Relaxed structures from a DFT study of these cases:
- an O vacancy with added H near the interface of HfO2/SiO2 on Si(001)
- an O vacancy near the interface of HfO2/SiO2 on Si(001)

They can include metastable forms and reference structures, such as a clean host or a free molecule. Learned potentials proposed many of the starting structures, and made any amorphous part.

A periodic cell (H5Hf33O129Si122, net moment 1 μB), relaxed in r2SCAN:
289
Lattice="10.8885 0 0 0 10.8885 0 1.0762 -0.3654 37.9438" pbc="T T T"
O 2.845 2.725 0.128
O 8.306 8.109 0.182
Si 4.025 3.849 0.276
Si 9.452 9.263 0.251
Si 1.582 1.729 0.405
Si 1.992 7.041 0.363
Si 4.09 9.381 0.401
Si 7.19 6.966 0.482
Si 7.502 1.792 0.553
Si 9.17 3.573 0.589
Si 0.23 8.139 1.528
Si 2.813 0.044 1.598
Si 5.664 2.77 1.638
Si 8.472 0.014 1.7
Si 3.016 5.456 1.706
Si 5.619 8.189 1.726
Si 0.089 2.759 1.839
Si 8.295 5.378 1.782
Si 4.257 1.37 2.962
Si 9.771 6.787 2.983
Si 1.516 9.524 2.984
Si 7.019 9.567 3.03
Si 6.913 4.094 3.143
Si 1.547 4.152 3.057
Si 4.327 6.798 3.113
Si 9.77 1.289 3.18
Si 8.386 8.159 4.35
Si 5.613 0.018 4.37
Si 2.912 2.73 4.36
Si 8.333 2.698 4.428
Si 0.198 5.482 4.428
Si 2.896 8.182 4.373
Si 5.626 5.457 4.514
Si 0.24 10.828 4.478
Si 1.589 1.364 5.772
Si 6.964 1.354 5.77
Si 4.232 4.073 5.788
Si 9.715 4.084 5.763
Si 1.549 6.839 5.771
Si 7.037 6.827 5.781
Si 4.268 9.534 5.751
Si 9.714 9.49 5.78
Si 2.931 0.01 7.146
Si 8.343 -0.014 7.104
Si 5.616 2.72 7.126
Si 11.084 2.718 7.119
Si 8.366 5.442 7.145
Si 2.889 5.462 7.123
Si 5.645 8.177 7.121
Si 11.07 8.152 7.15
Si 4.294 1.369 8.513
Si 9.697 1.353 8.466
Si 1.539 4.106 8.482
Si 6.977 4.074 8.485
Si 4.276 6.799 8.478
Si 9.712 6.799 8.519
Si 1.546 9.522 8.485
Si 7.006 9.531 8.491
Si 11.034 -0.029 9.822
Si 8.324 2.698 9.84
Si 2.935 2.775 9.828
Si 2.927 8.171 9.834
Si 5.671 0.007 9.853
Si 5.625 5.434 9.851
Si 11.061 5.433 9.863
Si 8.344 8.167 9.872
Si 1.541 1.372 11.069
Si 9.655 4.078 11.191
Si 1.549 6.814 11.184
Si 6.963 6.803 11.218
Si 4.327 9.522 11.185
Si 7.004 1.342 11.27
Si 4.295 4.095 11.268
Si 9.682 9.53 11.263
Si 2.949 0.076 12.396
Si 11.037 2.649 12.425
Si 5.66 2.706 12.645
Si 2.913 5.508 12.573
Si 8.31 5.461 12.583
Si 5.651 8.159 12.628
Si 11.095 8.169 12.567
Si 8.303 -0.048 12.696
Si 1.504 4.033 13.705
Si 1.651 9.602 13.748
Si 4.266 1.297 13.927
Si 9.766 1.319 13.925
Si 9.714 6.821 13.93
Si 6.994 4.089 14.022
Si 4.187 6.902 14.019
Si 6.981 9.452 14.147
Si 2.619 2.519 15.059
Si 10.921 5.186 15.069
Si 0.549 0.192 15.168
Si 8.721 2.961 15.198
Si 5.746 5.691 15.2
Si 3.259 8.766 15.226
Si 5.084 10.384 15.24
Si 8.287 7.89 15.487
O 1.559 1.4 15.624
H 7.117 6.801 15.56
O 9.82 4.096 15.683
H 0.827 5.81 16.15
O 3.072 3.351 16.387
O 8.195 2.18 16.536
H 5.353 -0.07 16.643
O 11.186 10.254 16.571
O 2.478 8.659 16.699
O 5.257 5.559 16.758
O 8.897 8.104 17.013
Si 1.285 9.389 17.548
Si 2.625 3.423 17.942
O 6.509 3.591 17.872
Si 7.881 2.739 18.022
O 10.057 5.935 18.013
O 1.098 4.011 18.081
Si 5.369 4.709 18.122
Si 9.805 7.521 18.238
O 11.232 8.283 18.265
O 9.251 3.49 18.508
O 2.725 1.951 18.583
O 3.866 4.278 18.585
Si 10.529 4.513 18.659
O 1.979 10.313 18.682
O 7.447 1.549 19.002
O 5.991 5.601 19.319
Si 2.099 0.807 19.524
O 9.017 7.746 19.665
O 0.601 1.333 19.897
O 6.702 10.092 19.997
O 10.749 4.757 20.232
Si 7.562 0.571 20.27
O 9.164 0.295 20.427
Si 6.411 5.207 20.834
O 2.962 0.61 20.872
Si 10.423 1.067 21.058
O 7.853 4.546 21.103
Si 9.212 8.01 21.256
Hf 6.02 8.823 21.327
O 5.299 4.175 21.446
O 6.405 6.68 21.535
O 10.377 8.982 21.605
O 7.115 1.22 21.671
O 3.268 5.777 21.67
Hf 9.742 4.488 21.844
O 10.052 2.441 21.913
O 4.168 8.248 21.883
O 9.344 6.601 22.108
O 7.873 8.592 22.082
O 2.866 3.162 22.173
Si 3.902 4.385 22.201
O 1.568 7.721 22.151
O 11.077 0.307 22.334
Si 3.031 7.206 22.374
O 5.409 10.297 22.587
Hf 3.167 1.055 22.79
Hf 0.714 9.257 23.133
O 11.312 4.836 23.158
O 2.607 9.977 23.29
Hf 7.597 6.656 23.357
Hf 6.597 0.865 23.553
O 4.919 1.974 23.591
O 1.611 1.832 23.745
O 6.485 5.024 23.828
O 3.854 4.619 23.858
Hf 10.453 1.558 23.962
O 8.427 2 24.021
O 8.876 4.882 23.967
O 3.361 7.228 24.05
O 5.893 7.634 24.057
Hf 4.453 9.214 24.138
Hf 1.862 3.845 24.186
Hf 10.444 6.052 24.746
O 11.481 7.846 24.664
O 10.649 10.617 24.734
O 8.748 7.474 24.805
O 6.236 10.162 24.902
Hf 7.519 3.623 25.023
Hf 5.053 5.939 24.993
O 3.733 0.35 25.067
O 11.013 3.088 25.264
O 1.393 5.497 25.479
O 6.595 1.686 25.558
Hf 4.555 2.213 25.731
O 2.731 3.027 25.909
O 5.6 4.026 25.937
Hf 2.17 7.333 26.018
O 3.728 8.789 26.039
O 6.714 6.284 26.329
O 3.772 6.039 26.514
O 8.615 9.784 26.532
O 9.804 6.008 26.619
Hf 6.831 -0.233 26.769
O 1.466 0.789 26.85
Hf 8.309 7.6 26.798
Hf 10.534 10.436 26.793
O 8.007 3.77 26.915
O 1.29 9.133 26.874
Hf 3.031 10.489 26.913
O 9.933 1.467 27.037
Hf 0.947 2.728 27.165
O 4.702 0.903 27.361
O 6.505 8.827 27.564
Hf 6.518 4.927 27.899
O 9.98 7.956 28.032
O 1.958 6.919 28.077
O 7.276 1.143 28.201
O 10.399 3.924 28.209
O 2.247 3.802 28.324
Hf 8.886 2.506 28.385
O 4.912 3.679 28.456
Hf 3.387 5.481 28.498
O 8.031 6.183 28.555
Hf 9.963 5.863 28.76
O 5.231 6.399 28.852
O 2.778 9.735 28.874
O 10.628 10.346 28.874
Hf 0.841 8.523 28.983
Hf 5.603 1.891 29.209
O 0.928 1.877 29.347
O 7.304 3.479 29.408
Hf 5.766 8.339 29.393
O 5.416 10.497 29.665
O 3.732 1.519 29.899
O 11.079 6.943 30.117
Hf 2.358 2.979 30.204
O 9.284 1.892 30.279
O 2.911 5.121 30.383
O 7.38 8.207 30.37
Hf 3.613 10.376 30.527
Hf 10.902 0.499 30.588
O 9.537 4.677 30.741
O 4.406 8.482 30.893
O 0.918 9.371 30.889
O 5.85 2.513 31.241
Hf 7.929 3.254 31.4
O 1.944 0.867 31.603
O 1.053 3.698 31.653
Si 7.709 8.407 31.939
Si 10.575 4.514 31.96
O 3.499 3.387 32.073
O 7.067 4.936 32.072
Hf 11.162 7.876 32.142
O 9.17 7.845 32.2
O 9.879 0.097 32.275
O 2.391 7.221 32.258
O 7.46 9.956 32.307
Si 4.828 2.605 32.514
Hf 2.512 5.193 32.46
O 7.805 1.711 32.625
O 11.233 5.823 32.626
O 3.204 9.844 32.7
O 6.497 7.596 32.758
Si 8.405 0.25 32.918
O 4.256 1.12 32.88
O 4.718 5.95 32.941
Si 2.74 0.482 32.993
Hf 4.051 7.96 32.961
O 9.751 3.599 33.059
Si 6.368 5.942 33.09
O 5.435 3.32 33.847
O 11.185 8.727 33.93
O 1.913 0.782 34.31
O 2.43 5.201 34.42
O 8.254 0.067 34.54
O 7.174 5.835 34.504
Si 9.97 3.442 34.722
O 3.405 7.619 34.816
O 11.496 2.887 35.06
O 8.774 2.513 35.248
O 9.244 7.467 35.235
O 3.475 2.54 35.322
O 9.627 4.916 35.276
Si 1.942 1.96 35.437
Si 5.102 2.797 35.373
Si 2.429 6.455 35.439
Si 10.741 8.14 35.358
O 6.186 1.568 35.515
Si 8.473 6.061 35.468
Si 7.799 1.242 35.551
O 11.81 6.983 35.723
O 5.427 3.803 36.616
O 10.791 9.223 36.599
O 1.846 1.269 36.899
O 2.851 5.881 36.901
O 8.146 0.778 37.049
O 7.849 5.99 36.966
H 5.815 9.588 37.133
H 10.732 3.628 37.203
O 4.083 7.88 37.869

A periodic cell (H5Hf33O129Si122, charge -1), relaxed in r2SCAN:
289
Lattice="10.8885 0 0 0 10.8885 0 1.0762 -0.3654 37.9438" pbc="T T T"
O 2.831 2.74 0.114
O 8.29 8.123 0.161
Si 9.442 9.271 0.244
Si 4.016 3.858 0.274
Si 1.574 1.739 0.406
Si 1.979 7.05 0.365
Si 4.071 9.393 0.397
Si 7.179 6.978 0.475
Si 7.49 1.802 0.557
Si 9.156 3.584 0.587
Si 0.215 8.149 1.528
Si 2.8 0.057 1.599
Si 5.65 2.783 1.639
Si 8.462 0.023 1.699
Si 3.007 5.468 1.706
Si 5.605 8.201 1.716
Si 0.077 2.772 1.834
Si 8.282 5.393 1.778
Si 4.24 1.386 2.963
Si 9.751 6.803 2.985
Si 1.498 9.54 2.984
Si 7.001 9.58 3.026
Si 6.899 4.114 3.143
Si 1.531 4.167 3.055
Si 4.316 6.816 3.112
Si 9.756 1.305 3.178
Si 5.596 0.033 4.368
Si 2.894 2.747 4.362
Si 8.319 2.716 4.426
Si 0.181 5.498 4.426
Si 2.88 8.199 4.372
Si 8.364 8.175 4.354
Si 0.224 -0.042 4.481
Si 5.615 5.479 4.519
Si 1.57 1.385 5.78
Si 6.944 1.375 5.765
Si 4.215 4.095 5.783
Si 9.699 4.102 5.766
Si 7.02 6.849 5.799
Si 1.53 6.858 5.768
Si 9.69 9.511 5.776
Si 4.248 9.555 5.752
Si 8.319 0.01 7.101
Si 5.598 2.744 7.119
Si 11.064 2.74 7.129
Si 2.871 5.482 7.118
Si 5.619 8.205 7.133
Si 11.044 8.171 7.143
Si 2.912 0.029 7.152
Si 8.357 5.461 7.157
Si 4.275 1.401 8.51
Si 9.668 1.374 8.47
Si 1.525 4.134 8.487
Si 6.955 4.094 8.486
Si 4.241 6.823 8.483
Si 9.706 6.823 8.533
Si 1.51 9.543 8.479
Si 6.985 9.565 8.498
Si 11.001 -0.013 9.824
Si 2.917 2.802 9.833
Si 5.603 5.461 9.846
Si 2.867 8.185 9.836
Si 5.649 0.052 9.86
Si 8.302 2.724 9.851
Si 11.068 5.465 9.887
Si 8.323 8.192 9.872
Si 1.506 1.4 11.057
Si 4.269 9.554 11.139
Si 9.639 4.113 11.185
Si 6.941 6.826 11.209
Si 6.983 1.379 11.298
Si 4.276 4.131 11.273
Si 1.524 6.848 11.257
Si 9.663 9.538 11.276
Si 2.9 0.091 12.376
Si 11.016 2.682 12.423
Si 2.938 5.541 12.626
Si 8.331 5.514 12.572
Si 10.997 8.149 12.644
Si 5.587 8.21 12.554
Si 8.268 -0.05 12.699
Si 5.646 2.775 12.671
Si 1.458 4.092 13.715
Si 1.606 9.61 13.736
Si 4.211 1.34 13.884
Si 9.74 1.334 13.909
Si 7.007 4.189 14.029
Si 4.275 6.938 14.058
Si 9.518 6.918 14.065
Si 6.889 9.438 14.093
Si 2.575 2.546 15.026
Si 10.844 5.267 15.043
Si 0.522 0.214 15.156
Si 8.711 2.998 15.17
Si 3.239 8.792 15.198
Si 5.035 10.437 15.181
Si 6.077 6.001 15.286
O 1.524 1.43 15.615
O 9.821 4.107 15.684
Si 7.685 7.8 15.722
H 0.792 5.853 16.121
O 3.117 3.325 16.355
O 8.201 2.193 16.509
H 5.343 -0.021 16.577
O 11.156 10.287 16.566
O 5.38 5.599 16.745
H 6.635 8.348 16.701
O 2.442 8.672 16.672
O 8.859 7.826 16.964
Si 1.239 9.383 17.517
Si 2.706 3.389 17.912
O 6.598 3.62 17.928
Si 7.938 2.719 18.009
O 1.179 3.956 18.09
Si 5.443 4.738 18.087
O 10.149 5.856 18.085
Si 9.79 7.43 18.198
O 11.175 8.279 18.222
O 9.336 3.401 18.524
O 3.944 4.258 18.535
O 2.802 1.916 18.569
Si 10.612 4.429 18.673
O 1.938 10.291 18.677
O 7.489 1.513 18.974
O 6.002 5.617 19.334
Si 2.127 0.787 19.492
O 9.035 7.671 19.667
O 0.65 1.361 19.9
O 6.755 10.064 19.99
Si 7.609 0.548 20.245
O 10.824 4.643 20.261
O 9.212 0.276 20.418
O 2.987 0.574 20.849
Si 6.429 5.176 20.825
Si 10.469 1.051 21.043
O 7.876 4.523 21.101
Si 9.236 7.959 21.241
Hf 6.058 8.777 21.283
O 5.324 4.135 21.444
O 6.414 6.635 21.56
O 10.382 8.949 21.615
O 7.155 1.195 21.651
O 3.296 5.745 21.667
Hf 9.765 4.452 21.831
O 10.072 2.401 21.931
O 4.206 8.217 21.907
O 9.379 6.562 22.123
O 1.599 7.695 22.136
O 7.891 8.538 22.07
O 2.878 3.135 22.161
Si 3.926 4.348 22.191
O 11.134 0.28 22.313
Si 3.058 7.173 22.37
O 5.468 10.242 22.563
Hf 3.17 1.026 22.757
Hf 0.74 9.227 23.114
O 11.328 4.808 23.163
O 2.637 9.948 23.277
Hf 7.614 6.614 23.35
Hf 6.62 0.833 23.521
O 4.932 1.926 23.561
O 1.634 1.809 23.745
O 6.501 4.981 23.835
Hf 10.476 1.53 23.944
O 3.876 4.574 23.854
O 8.447 1.965 24.023
O 8.892 4.849 23.981
O 3.378 7.185 24.047
O 5.916 7.589 24.078
Hf 4.487 9.173 24.11
Hf 1.879 3.819 24.179
Hf 10.461 6.028 24.734
O 11.503 7.819 24.652
O 10.666 10.588 24.72
O 8.762 7.447 24.802
O 6.251 10.135 24.889
Hf 7.539 3.588 25.022
Hf 5.069 5.901 24.993
O 3.746 0.325 25.064
O 11.029 3.055 25.259
O 6.604 1.657 25.54
O 1.406 5.469 25.478
Hf 4.566 2.181 25.7
O 2.746 3.002 25.909
O 5.616 3.992 25.949
Hf 2.188 7.308 26.006
O 3.742 8.763 26.019
O 6.727 6.257 26.336
O 3.787 6.011 26.514
O 8.63 9.761 26.523
O 9.819 5.987 26.614
Hf 6.849 -0.25 26.749
O 1.479 0.764 26.845
Hf 8.323 7.575 26.787
Hf 10.55 10.412 26.778
O 8.021 3.745 26.918
O 1.305 9.109 26.864
Hf 3.049 10.464 26.893
O 9.946 1.44 27.035
Hf 0.962 2.703 27.154
O 4.711 0.893 27.352
O 6.511 8.817 27.556
Hf 6.531 4.904 27.899
O 9.995 7.937 28.023
O 1.972 6.899 28.07
O 7.284 1.123 28.192
O 10.412 3.9 28.204
O 2.256 3.785 28.321
Hf 8.899 2.482 28.378
O 4.919 3.676 28.477
Hf 3.403 5.461 28.496
O 8.048 6.158 28.556
Hf 9.98 5.842 28.748
O 5.244 6.388 28.852
O 2.796 9.711 28.862
O 10.642 10.325 28.866
Hf 0.857 8.502 28.971
Hf 5.61 1.871 29.201
O 0.939 1.856 29.345
O 7.316 3.453 29.405
Hf 5.772 8.33 29.383
O 5.421 10.488 29.666
O 3.738 1.504 29.894
O 11.091 6.926 30.11
Hf 2.366 2.965 30.198
O 9.295 1.87 30.275
O 2.911 5.11 30.381
O 7.388 8.203 30.358
Hf 3.614 10.361 30.519
Hf 10.911 0.479 30.579
O 9.548 4.657 30.734
O 4.414 8.47 30.889
O 0.936 9.353 30.88
O 5.859 2.493 31.237
Hf 7.939 3.235 31.392
O 1.952 0.85 31.599
O 1.061 3.679 31.653
Si 7.718 8.393 31.928
Si 10.583 4.497 31.955
O 3.508 3.374 32.065
O 7.073 4.919 32.062
Hf 11.172 7.861 32.132
O 9.179 7.827 32.184
O 9.889 0.078 32.271
O 2.399 7.207 32.253
O 7.472 9.938 32.31
Si 4.837 2.591 32.509
Hf 2.52 5.178 32.457
O 7.816 1.693 32.618
O 11.241 5.807 32.618
O 6.506 7.579 32.743
O 3.212 9.831 32.699
Si 8.417 0.235 32.918
O 4.262 1.108 32.879
O 4.725 5.936 32.933
Si 2.748 0.468 32.991
Hf 4.058 7.947 32.954
O 9.755 3.589 33.055
Si 6.375 5.927 33.08
O 5.44 3.311 33.841
O 11.186 8.72 33.917
O 1.917 0.772 34.304
O 2.438 5.195 34.417
O 8.261 0.061 34.541
O 7.18 5.824 34.493
Si 9.972 3.435 34.72
O 3.413 7.611 34.808
O 11.498 2.88 35.05
O 8.773 2.509 35.238
O 9.246 7.462 35.219
O 3.476 2.532 35.309
O 9.629 4.912 35.268
Si 10.742 8.138 35.349
Si 1.945 1.952 35.432
Si 5.103 2.792 35.37
Si 2.433 6.45 35.436
O 6.187 1.561 35.506
Si 8.475 6.056 35.462
Si 7.801 1.238 35.55
O 11.812 6.979 35.706
O 5.425 3.801 36.608
O 10.79 9.221 36.587
O 1.843 1.266 36.893
O 2.848 5.884 36.901
O 8.143 0.783 37.049
O 7.846 5.994 36.956
H 5.79 9.6 37.125
H 10.711 3.632 37.195
O 4.062 7.894 37.861

A periodic cell (H5Hf33O129Si122, net moment 1 μB), relaxed in r2SCAN:
289
Lattice="10.8885 0 0 0 10.8885 0 1.0762 -0.3654 37.9438" pbc="T T T"
O 2.851 2.728 0.127
O 8.312 8.112 0.181
Si 9.458 9.266 0.249
Si 4.031 3.852 0.274
Si 1.589 1.732 0.404
Si 1.999 7.044 0.361
Si 4.097 9.384 0.399
Si 7.196 6.969 0.481
Si 7.509 1.795 0.552
Si 9.179 3.576 0.588
Si 0.237 8.143 1.526
Si 2.821 0.048 1.596
Si 5.671 2.775 1.636
Si 8.479 0.017 1.698
Si 3.023 5.46 1.704
Si 5.627 8.192 1.725
Si 0.096 2.762 1.839
Si 8.303 5.381 1.78
Si 4.266 1.374 2.959
Si 9.779 6.791 2.981
Si 1.524 9.527 2.981
Si 7.028 9.57 3.029
Si 6.921 4.098 3.141
Si 1.555 4.156 3.055
Si 4.335 6.801 3.111
Si 9.777 1.292 3.178
Si 5.622 0.022 4.368
Si 2.922 2.735 4.358
Si 8.341 2.701 4.425
Si 0.206 5.486 4.425
Si 2.904 8.185 4.37
Si 8.396 8.162 4.352
Si 5.635 5.46 4.514
Si 0.25 10.832 4.476
Si 4.276 9.538 5.748
Si 1.599 1.369 5.769
Si 6.973 1.358 5.768
Si 4.244 4.076 5.787
Si 9.724 4.087 5.76
Si 1.559 6.842 5.769
Si 7.045 6.83 5.782
Si 9.726 9.495 5.779
Si 2.94 0.015 7.143
Si 8.353 -0.008 7.101
Si 0.206 2.722 7.114
Si 5.626 2.722 7.126
Si 8.375 5.443 7.143
Si 2.901 5.466 7.119
Si 5.652 8.182 7.12
Si 11.083 8.155 7.15
Si 4.302 1.371 8.513
Si 9.711 1.357 8.463
Si 1.552 4.109 8.476
Si 6.988 4.073 8.486
Si 4.284 6.803 8.479
Si 9.72 6.804 8.514
Si 1.559 9.528 8.485
Si 7.016 9.537 8.487
Si 11.046 -0.024 9.822
Si 8.338 2.697 9.841
Si 2.944 2.779 9.826
Si 5.634 5.435 9.85
Si 2.939 8.178 9.839
Si 5.679 0.006 9.853
Si 11.068 5.434 9.852
Si 8.354 8.173 9.869
Si 1.554 1.374 11.07
Si 9.672 4.079 11.186
Si 1.544 6.822 11.171
Si 6.976 6.804 11.211
Si 4.345 9.519 11.197
Si 7.017 1.335 11.266
Si 4.303 4.098 11.268
Si 9.691 9.536 11.261
Si 2.967 0.083 12.4
Si 11.049 2.653 12.428
Si 5.683 2.71 12.637
Si 2.909 5.522 12.553
Si 8.334 5.466 12.569
Si 5.666 8.148 12.637
Si 11.101 8.177 12.567
Si 8.312 -0.053 12.703
Si 1.52 4.041 13.703
Si 1.659 9.612 13.744
Si 4.286 1.309 13.931
Si 9.77 1.327 13.926
Si 9.727 6.822 13.927
Si 7.013 4.113 14.008
Si 4.181 6.904 14.014
Si 6.987 9.441 14.161
Si 2.637 2.531 15.061
Si 5.256 5.202 15.143
Si 10.93 5.185 15.066
Si 0.556 0.203 15.163
Si 8.719 2.973 15.195
Si 3.258 8.767 15.228
Si 5.086 10.382 15.239
Si 8.242 7.825 15.472
O 1.573 1.405 15.61
O 9.83 4.096 15.68
H 7.203 6.782 15.677
H 0.832 5.811 16.15
O 3.057 3.345 16.413
O 8.173 2.201 16.529
H 5.36 -0.078 16.642
O 11.188 10.268 16.565
O 2.468 8.659 16.696
O 5.269 5.544 16.754
O 8.877 8.09 16.985
Si 1.272 9.389 17.543
O 6.482 3.576 17.909
Si 7.866 2.738 18.025
Si 2.608 3.42 17.966
O 10.044 5.934 18.006
O 1.082 4.007 18.091
Si 5.354 4.709 18.135
Si 9.78 7.522 18.216
O 11.208 8.285 18.245
O 9.235 3.491 18.51
O 2.713 1.948 18.603
O 3.848 4.282 18.602
Si 10.512 4.516 18.66
O 1.967 10.305 18.683
O 7.453 1.528 18.988
O 5.976 5.613 19.321
Si 2.084 0.796 19.531
O 9.002 7.75 19.651
O 0.583 1.319 19.898
O 6.685 10.088 19.995
O 10.733 4.763 20.232
Si 7.549 0.564 20.267
O 9.148 0.282 20.44
Si 6.401 5.207 20.833
O 2.944 0.596 20.88
Si 10.408 1.058 21.061
O 7.842 4.544 21.099
Si 9.202 8.008 21.243
Hf 6.01 8.819 21.325
O 5.29 4.173 21.443
O 6.395 6.678 21.538
O 10.372 8.973 21.598
O 7.096 1.223 21.663
O 3.26 5.773 21.67
Hf 9.73 4.484 21.843
O 10.043 2.437 21.912
O 4.159 8.245 21.888
O 9.331 6.599 22.098
O 7.865 8.591 22.075
O 2.858 3.158 22.173
Si 3.895 4.381 22.2
O 1.559 7.715 22.154
O 11.063 0.301 22.338
Si 3.022 7.202 22.376
O 5.399 10.295 22.585
Hf 3.157 1.049 22.794
Hf 0.702 9.25 23.131
O 11.303 4.833 23.157
O 2.595 9.971 23.295
Hf 7.591 6.656 23.354
Hf 6.588 0.864 23.547
O 4.911 1.973 23.591
O 1.601 1.829 23.744
O 6.478 5.023 23.827
O 3.847 4.615 23.857
Hf 10.444 1.555 23.963
O 8.418 1.998 24.017
O 8.869 4.882 23.965
O 3.353 7.223 24.052
O 5.887 7.633 24.057
Hf 4.446 9.21 24.136
Hf 1.854 3.843 24.184
Hf 10.438 6.049 24.745
O 11.473 7.842 24.665
O 10.64 10.615 24.735
O 8.742 7.472 24.803
O 6.229 10.161 24.899
Hf 7.511 3.622 25.021
Hf 5.046 5.937 24.992
O 3.725 0.349 25.065
O 11.005 3.087 25.264
O 1.387 5.493 25.478
O 6.588 1.685 25.555
Hf 4.548 2.212 25.728
O 2.724 3.024 25.907
O 5.594 4.024 25.936
Hf 2.164 7.331 26.016
O 3.722 8.787 26.038
O 6.708 6.282 26.329
O 3.766 6.036 26.514
O 8.608 9.782 26.531
O 9.797 6.006 26.619
Hf 6.824 -0.234 26.765
Hf 8.303 7.599 26.796
Hf 10.527 10.433 26.792
O 1.46 0.787 26.85
O 8.001 3.768 26.914
O 1.284 9.131 26.873
Hf 3.024 10.487 26.911
O 9.928 1.465 27.036
Hf 0.941 2.726 27.163
O 4.696 0.901 27.359
O 6.498 8.826 27.562
Hf 6.513 4.925 27.898
O 9.975 7.955 28.03
O 1.952 6.917 28.076
O 7.27 1.142 28.199
O 10.393 3.922 28.208
O 2.242 3.801 28.323
Hf 8.88 2.504 28.383
O 4.907 3.678 28.456
Hf 3.382 5.48 28.497
O 8.026 6.181 28.555
Hf 9.957 5.862 28.758
O 5.227 6.398 28.852
O 2.773 9.733 28.872
O 10.623 10.344 28.875
Hf 0.837 8.521 28.981
Hf 5.599 1.889 29.208
O 0.925 1.876 29.348
O 7.3 3.478 29.407
Hf 5.763 8.338 29.391
O 5.411 10.495 29.664
O 3.728 1.517 29.898
O 11.074 6.943 30.116
Hf 2.355 2.978 30.203
O 9.28 1.89 30.277
O 2.907 5.12 30.383
O 7.378 8.208 30.369
Hf 3.608 10.374 30.525
Hf 10.899 0.498 30.587
O 9.535 4.675 30.741
O 4.402 8.48 30.891
O 0.917 9.37 30.888
O 5.848 2.51 31.239
Hf 7.926 3.252 31.398
O 1.941 0.866 31.604
O 1.051 3.697 31.653
Si 7.707 8.408 31.938
Si 10.573 4.512 31.959
O 3.498 3.386 32.072
O 7.066 4.935 32.072
Hf 11.161 7.875 32.14
O 9.168 7.846 32.199
O 9.877 0.097 32.275
O 2.39 7.219 32.257
O 7.458 9.956 32.307
Si 4.827 2.603 32.513
Hf 2.511 5.192 32.46
O 7.803 1.711 32.626
O 11.231 5.822 32.625
O 3.202 9.843 32.7
O 6.496 7.595 32.756
Si 8.403 0.25 32.918
O 4.254 1.119 32.88
O 4.717 5.949 32.941
Si 2.739 0.48 32.993
Hf 4.05 7.959 32.959
O 9.751 3.599 33.06
Si 6.367 5.942 33.09
O 5.435 3.318 33.846
O 11.187 8.726 33.928
O 1.914 0.781 34.311
O 2.43 5.201 34.42
O 8.254 0.067 34.541
O 7.176 5.836 34.503
Si 9.971 3.442 34.722
O 3.406 7.62 34.815
O 11.496 2.886 35.061
O 8.774 2.514 35.249
O 9.246 7.468 35.234
O 3.476 2.541 35.322
O 9.628 4.916 35.276
Si 1.944 1.96 35.437
Si 5.103 2.798 35.372
Si 2.431 6.456 35.438
Si 10.743 8.141 35.357
O 6.187 1.569 35.517
Si 8.474 6.062 35.467
Si 7.8 1.243 35.552
O 11.811 6.983 35.724
O 5.43 3.806 36.613
O 10.794 9.225 36.597
O 1.85 1.27 36.9
O 2.856 5.884 36.9
O 8.149 0.779 37.05
O 7.851 5.993 36.965
H 5.822 9.589 37.132
H 10.743 3.636 37.204
O 4.091 7.883 37.868
